Simulation summary

At the DFT-HSE06 level, HgIn2GeP4 [I-42m] shows an enthalpy of formation of -0.18 eV per atom.